| Crystal | Symmetry | Functional | Result |
|---|---|---|---|
| monoclinic Ca₃EuN₂I₂ | Pm | r2SCAN meta-GGA | Eu-site Vzz 6.62 ×10²¹ V/m²; ηQ(Eu) 0.15; abs(CQ) for Eu 145 MHz; max. NQR freq. (Eu) 43.2 MHz |
| LaCuIn5 | P4/mmm | r2SCAN meta-GGA | La-site Vzz 1.12 ×10²¹ V/m²; ηQ(La) 0.00; abs(CQ) for La 5.59 MHz; max. NQR freq. (La) 1.20 MHz; Cu-site Vzz -0.55 ×10²¹ V/m²; ηQ(Cu) 0.00 |
| C4H13Cl2N5O2 | C2/c | r2SCAN+rVV10 | O-site Vzz -12.7 ×10²¹ V/m²; ηQ(O) 0.89; abs(CQ) for O 7.88 MHz; max. NQR freq. (O) 2.12 MHz; Cl-site Vzz -1.27 ×10²¹ V/m²; ηQ(Cl) 0.65 |
| tetragonal RbTl(SH)₂ | I4/m | r2SCAN meta-GGA | H-site Vzz 2.06 ×10²¹ V/m²; ηQ(H) 0.01; abs(CQ) for H 0.142 MHz; max. NQR freq. (H) 0.107 MHz; S-site Vzz 16.3 ×10²¹ V/m²; ηQ(S) 0.02 |
| monoclinic LaNiGa | C2/m | r2SCAN meta-GGA | La-site Vzz -4.48 ×10²¹ V/m²; ηQ(La) 0.61; abs(CQ) for La 22.3 MHz; max. NQR freq. (La) 4.60 MHz; Ni-site Vzz 9.28 ×10²¹ V/m²; ηQ(Ni) 0.30 |
| C12H12CoN8O2 | P21/c | r2SCAN+rVV10 | Co-site Vzz -11.7 ×10²¹ V/m²; ηQ(Co) 0.81; abs(CQ) for Co 119 MHz; max. NQR freq. (Co) 23.6 MHz; O-site Vzz 16.5 ×10²¹ V/m²; ηQ(O) 0.98 |
| monoclinic Y₆Ge₃TeSe₂ | C2/m | r2SCAN+rVV10 | Te-site Vzz -3.01 ×10²¹ V/m²; ηQ(Te) 0.78; Se-site Vzz -1.57 ×10²¹ V/m²; ηQ(Se) 0.55 |
| monoclinic C₃HF₆KO₄S₂ | C2/c | r2SCAN+rVV10 | K-site Vzz -2.18 ×10²¹ V/m²; ηQ(K) 0.58; abs(CQ) for K 3.17 MHz; max. NQR freq. (K) 1.67 MHz; H-site Vzz 2.90 ×10²¹ V/m²; ηQ(H) 0.16 |
| orthorhombic RbCd₂F₅ | Immm | r2SCAN meta-GGA | Rb-site Vzz -4.87 ×10²¹ V/m²; ηQ(Rb) 0.35; abs(CQ) for Rb 15.7 MHz; max. NQR freq. (Rb) 8.02 MHz; Cd-site Vzz -3.56 ×10²¹ V/m²; ηQ(Cd) 0.14 |
| orthorhombic ThRu₂SiC | Cmcm | r2SCAN meta-GGA | Th-site Vzz -10.5 ×10²¹ V/m²; ηQ(Th) 0.25; abs(CQ) for Th 789 MHz; max. NQR freq. (Th) 234 MHz; Ru-site Vzz -5.27 ×10²¹ V/m²; ηQ(Ru) 0.54 |
| Pd2TiTe6 | C2/m | r2SCAN+rVV10 | Pd-site Vzz -1.92 ×10²¹ V/m²; ηQ(Pd) 0.30; abs(CQ) for Pd 30.7 MHz; max. NQR freq. (Pd) 9.04 MHz; Ti-site Vzz -1.57 ×10²¹ V/m²; ηQ(Ti) 0.58 |
| monoclinic Y₆Au₂N | P2₁/c | r2SCAN meta-GGA | N-site Vzz 0.34 ×10²¹ V/m²; ηQ(N) 0.71; abs(CQ) for N 0.166 MHz; max. NQR freq. (N) 0.154 MHz |
| tetragonal Rb₂CdSnO₄ | I4̄ | r2SCAN meta-GGA | Cd-site Vzz 9.66 ×10²¹ V/m²; ηQ(Cd) 0.00; Sn-site Vzz 5.95 ×10²¹ V/m²; ηQ(Sn) 0.00; O-site Vzz 8.62 ×10²¹ V/m²; ηQ(O) 0.31 |
| triclinic K₂CoCr₄O₁₄·2H₂O | P1̄ | r2SCAN+U | K-site Vzz 1.18 ×10²¹ V/m²; ηQ(K) 0.42; abs(CQ) for K 1.71 MHz; max. NQR freq. (K) 0.881 MHz; Co-site Vzz 9.71 ×10²¹ V/m²; ηQ(Co) 0.39 |
| trigonal Rb₃PbZn₂F₉ | P3̄m1 | r2SCAN meta-GGA | Pb-site Vzz -6.94 ×10²¹ V/m²; ηQ(Pb) 0.00; Zn-site Vzz 0.41 ×10²¹ V/m²; ηQ(Zn) 0.00; abs(CQ) for Zn 1.22 MHz; max. NQR freq. (Zn) 0.367 MHz |
| orthorhombic ScMg₅Ag₆ | Immm | r2SCAN meta-GGA | Sc-site Vzz 0.97 ×10²¹ V/m²; ηQ(Sc) 0.41; abs(CQ) for Sc 5.15 MHz; max. NQR freq. (Sc) 1.09 MHz |
| orthorhombic Sr₃CuGe₂ | Pnma | r2SCAN meta-GGA | Cu-site Vzz 7.88 ×10²¹ V/m²; ηQ(Cu) 0.05; abs(CQ) for Cu 41.9 MHz; max. NQR freq. (Cu) 21.0 MHz |
| AlSCl7 | Pc | r2SCAN+rVV10 | Al-site Vzz 0.47 ×10²¹ V/m²; ηQ(Al) 0.67; abs(CQ) for Al 1.67 MHz; max. NQR freq. (Al) 0.466 MHz; S-site Vzz -15.8 ×10²¹ V/m²; ηQ(S) 0.07 |
| rhombohedral AgPF₆ (silver hexafluorophosphate) | R3̄ | r2SCAN meta-GGA | Ag-site Vzz 0.49 ×10²¹ V/m²; ηQ(Ag) 0.00; P-site Vzz -0.031 ×10²¹ V/m²; ηQ(P) 0.00; F-site Vzz 19.2 ×10²¹ V/m²; ηQ(F) 0.11 |
| trigonal RbFeTeO₆ | P312 | r2SCAN+U | Rb-site Vzz -7.18 ×10²¹ V/m²; ηQ(Rb) 0.00; abs(CQ) for Rb 23.2 MHz; max. NQR freq. (Rb) 11.6 MHz; Fe-site Vzz 1.14 ×10²¹ V/m²; ηQ(Fe) 0.00 |
| MgZr2O5 | Cmcm | r2SCAN meta-GGA | Mg-site Vzz 0.88 ×10²¹ V/m²; ηQ(Mg) 0.32; abs(CQ) for Mg 4.22 MHz; max. NQR freq. (Mg) 1.24 MHz; Zr-site Vzz -4.18 ×10²¹ V/m²; ηQ(Zr) 0.65 |
| orthorhombic EuCuScSeS₂ | Cmcm | r2SCAN meta-GGA | Eu-site Vzz 5.08 ×10²¹ V/m²; ηQ(Eu) 0.86; abs(CQ) for Eu 111 MHz; max. NQR freq. (Eu) 30.0 MHz; Cu-site Vzz 1.89 ×10²¹ V/m²; ηQ(Cu) 0.50 |
| tetragonal FrCaP | P4/nmm | r2SCAN+rVV10 | P-site Vzz 1.33 ×10²¹ V/m²; ηQ(P) 0.00 |
| triclinic C₂₁H₂₁NO | P1 | r2SCAN+rVV10 | O-site Vzz -16.3 ×10²¹ V/m²; ηQ(O) 0.13; abs(CQ) for O 10.1 MHz; max. NQR freq. (O) 3.01 MHz; N-site Vzz -8.09 ×10²¹ V/m²; ηQ(N) 0.06 |